1. a-InGaZnO4 at a low density of 5.24 g/cm³, O atom (neighbours Zn at 1.92 Å (which has 4 O), In at 2.16 Å (5 O), In at 2.38 Å (4 O), In at 2.41 Å (6 O); 2.63 Å from the defect) at an O vacancy holding one H (charge 0; as H on metal; the missing O was bonded to 2 In and 2 Zn; nearest metals In at 2.1 Å, Zn at 2.4 Å, In at 2.4 Å, Zn at 2.6 Å and Ga at 4.1 Å): HSE06 on r2SCAN geometries (remark: a learned potential made the glass; this form is never the stable one in HSE06) N_s↑ − N_s↓ in the atom's PAW sphere 0.006 electrons, p spin population ρ_p inside the atom's PAW sphere 0.060 electrons